First-principles data

N12 predicts that C2N2S in Pbca has a theoretical minimum vertical band gap of 3.780 eV.
r²SCAN gives RhNi7 in Fm-3m (biaxial ε_∥ = -2.4%, (001) plane) a net magnetic moment μ of 0.75 μB per atom.
HSE06 gives chalcopyrite CuInS2 (at 4.5 GPa) a unit-cell parameter a of 5.422 Å, a unit-cell parameter c of 10.98 Å, a D_calc of 4.988 g cm⁻³, an average nearest-neighbor distance of 2.322 Å, a shortest S–X distance (X in the first shell) of 2.283 Å and a distance from S to its farthest first-shell neighbor of 2.439 Å. In experiments on CuInS2 (chalcopyrite, I-42d) at ambient pressure, the density is 4.75 g/cm³. In experiments on CuInS2 (tetragonal, I-42d) at ambient pressure, a = 5.517, c = 11.122 Å.
r²SCAN gives Nb3CoNi2Si3 in P3m1 (remark: doubtful: the average over energy may be far from the value at the Fermi level itself, and can even change the other way) a density of states within about 0.2 eV of the Fermi energy of 0.473 states/eV per atom.